Simulation summary

According to HSE06, migration of the Ar interstitial in β-Ga2O3 (q = 0) (remark: this method missed its lab check) has a ΔEm ([0 1 0] direction) of 0.31 eV.

At the RPA+ on HSE06's orbitals level, V_As-mediated Te_As diffusion in GaAs (q = +2) (remark: The guest and the vacancy have formal charges of one sign, so they may repel, and be kept together only by the definition; The lowest form's or the saddle's largest moves, in the smaller cell and then in HSE06, add up to over 0.8 Å, so HSE06's value is less sure; this method missed its lab check) shows a three-dimensional diffusion barrier of 2.75 eV.

At the r2SCAN level, migration of the Ga interstitial in 4H-SiC (q = +3) (remark: this method missed its lab check) shows a barrier height for (0 0 1) in-plane migration of 1.61 eV.

At the r2SCAN level, N migration by the vacancy mechanism in ZnSe (space group F-43m) (zinc-blende, on Se's site, paired with a vacancy of Se, charge +1) shows a three-dimensional migration energy of 2.66 eV and a highest transition-state energy among solute hops of 2.66 eV.

At the r2SCAN level, Ca migration by the interstitial mechanism in WSe2 (space group P63/mmc) (bulk 2H, charge +2) (remark: r2SCAN's barrier changed by -0.26 eV from the smaller supercell to the larger, so it may not be converged in the cell's size) shows a migration energy for two-dimensional diffusion in the (0 0 1) plane of 1.50 eV.

At the HSE06 level, V migration by the interstitial mechanism in SiO2 (space group P3221) (α-quartz, charge +2, unpaired electrons: 3) shows a barrier to migration in the [0 0 1] direction of 0.41 eV.

According to r2SCAN, migration of the F interstitial in zinc-blende BN (q = -1) (remark: r2SCAN's barrier changed by -0.42 eV from the smaller supercell to the larger, so it may not be converged in the cell's size) has a three-dimensional migration energy of 1.20 eV.

According to RPA+ on HSE06's orbitals, migration of the vanadium interstitial in ZnO (q = +3, unpaired electrons: 2) (remark: In r2SCAN a form with the displaced host atom further from the guest, or the host further rearranged, lies up to 0.3 eV below the lowest compact form; this method missed its lab check) has a three-dimensional diffusion barrier of 1.33 eV.

At the RPA+ on HSE06's orbitals level, migration of the Ca interstitial in diamond-cubic C (q = +2, unpaired electrons: 2) (remark: In r2SCAN a form with the displaced host atom further from the guest, or the host further rearranged, lies up to 0.6 eV below the lowest compact form; If the spin changes on the way, to 0 unpaired electrons, the barrier in r2SCAN could be as low as 2.29 eV, or lower if opposite spins part; If the spin changes on the way, to 0 unpaired electrons, the barrier in HSE06 could be as low as 2.50 eV, or lower if opposite spins part; r2SCAN's value in the smaller cell, where this and the later corrections are taken, differs from the larger cell's by 0.33 eV; HSE06's own value at that k-point differs by 0.35 eV from that with the cell's usual sampling, so the defect's levels disperse or its state differs) shows a three-dimensional diffusion barrier of 2.74 eV.

At the HSE06 level, W migration by the interstitial mechanism in La2O3 (space group P-3m1) (hexagonal, charge +6) shows a migration energy for two-dimensional diffusion in the (0 0 1) plane of 1.75 eV.

According to r2SCAN, Br migration by the interstitial mechanism in AlAs (space group F-43m) (zinc-blende, charge +1) has a three-dimensional migration energy of 1.27 eV.

At the RPA+ on HSE06's orbitals level, migration of the Cu interstitial in bixbyite Sc2O3 (q = +2, unpaired electrons: 1) (remark: this method missed its lab check) shows a three-dimensional diffusion barrier of 0.78 eV.

According to HSE06, migration of the Ni interstitial in MgO (q = +2, unpaired electrons: 2) has a three-dimensional migration energy of 0.29 eV.

At the HSE06 level, Si migration by the vacancy mechanism in ZnTe (space group F-43m) (zinc-blende, on Zn's site, paired with a vacancy of Zn, charge 0) shows a three-dimensional migration energy of 2.07 eV and a highest transition-state energy among solute hops of 2.07 eV.

At the RPA+ on r2SCAN's orbitals level, Hf vacancy migration in monoclinic HfO2 (q = -4) (remark: not checked against measurements) shows a single-hop diffusion barrier at the shortest hop distance of 3.31 Å of 2.28 eV.

At the r2SCAN level, migration of the F interstitial in Ru shows a barrier to migration in the [0 0 1] direction of 0.52 eV and a three-dimensional diffusion barrier (upper limit) of 0.91 eV.

According to HSE06 on a learned potential's paths, Mg vacancy migration in forsterite (Mg2SiO4) (ion charge: 2, path: the easiest) has an E_mig of 0.78 eV.

According to RPA+ on HSE06's orbitals, V_Ga-mediated Hf_Ga diffusion in GaN (q = -2) (remark: this method missed its lab check) has a barrier height for (0 0 1) in-plane migration of 2.58 eV.

At the r2SCAN level, V_N-mediated F_N diffusion in rock-salt ZrN shows a three-dimensional migration energy of 2.50 eV and a highest transition-state energy among solute hops of 1.01 eV.

According to r2SCAN on a learned potential's paths, migration of the vanadium interstitial in body-centered cubic V (path: the easiest) has an E_mig of 0.00 eV.

At the HSE06 level, migration of the Cl interstitial in bulk 2H-MoS2 (q = -1) (remark: r2SCAN's barrier changed by -0.26 eV from the smaller supercell to the larger, so it may not be converged in the cell's size) shows a migration energy for two-dimensional diffusion in the (0 0 1) plane of 1.27 eV.

According to HSE06, migration of the As interstitial in cuprite Cu2O (q = -1) (remark: The lowest form's or the saddle's largest moves, in the smaller cell and then in HSE06, add up to over 0.8 Å, so HSE06's value is less sure; this method missed its lab check) has a three-dimensional diffusion barrier of 0.84 eV.

According to HSE06, Mo migration by the interstitial mechanism in Al2O3 (space group R-3c) (corundum, charge +3, unpaired electrons: 3) (remark: 1 of the search's elastic bands or relaxations gave no result, which could hide a lower path) has a barrier to migration in the [0 0 1] direction of 3.74 eV.

At the HSE06 level, migration of the Na interstitial in garnet Y3Al5O12 (q = +1) (remark: this method missed its lab check) shows a ΔEm ([1 -1 1] direction) of 0.45 eV.

According to HSE06, Pt migration by the interstitial mechanism in GaSb (zinc-blende, charge 0) has a three-dimensional diffusion barrier of 0.53 eV.

At the r2SCAN level, V_Co-mediated Zr_Co diffusion in fluorite-type CoSi2 shows a three-dimensional migration energy of 2.46 eV.

According to HSE06, migration of the B interstitial in ordered crystalline InGaZnO4 (q = +3) has a barrier to migration in the [0 1 0] direction of 1.29 eV.

At the r2SCAN level, Ti migration by the vacancy mechanism in YOF (space group R-3m) (rhombohedral, on Y's site, paired with a vacancy of Y, charge -2) (remark: In r2SCAN the search met a form with two or more host atoms on other elements' sites, 2.3 eV under the path's top; The lowest form's or the saddle's largest moves, in the smaller cell and then in HSE06, add up to over 0.8 Å, so HSE06's value is less sure) shows a migration energy for two-dimensional diffusion in the (0 0 1) plane of 3.37 eV and a three-dimensional diffusion barrier (upper limit) of 4.51 eV.

According to HSE06, B migration by the interstitial mechanism in HfSiO4 (space group I41/amd) (zircon-type, charge -1) has a barrier to migration in the [0 1 0] direction of 1.34 eV.

According to r2SCAN, Pd migration by the interstitial mechanism in InGaAs2 (space group P-4m2) (ordered zinc-blende, charge 0) has a migration energy for two-dimensional diffusion in the (0 0 1) plane of 0.20 eV and a three-dimensional diffusion barrier (upper limit) of 0.26 eV.

According to HSE06, Br migration by the interstitial mechanism in In2O3 (space group Ia-3) (bixbyite, charge +1) has a three-dimensional migration energy of 1.20 eV.

At the r2SCAN level, V_P-mediated As_P diffusion in InP (q = +1) shows a three-dimensional migration energy of 2.43 eV and a highest transition-state energy among solute hops of 2.17 eV.